Simulation summary

formula & functional & remark & static dielectric constant \\
\hline
amorphous 9.5Bi₂O₃–8.9Nb₂O₅–81.7TeO₂ (mol%) & r²SCAN & a learned potential made the glass & 26.606 \\
a-As₂₆Te₇₄ & r²SCAN & - & 25.246 \\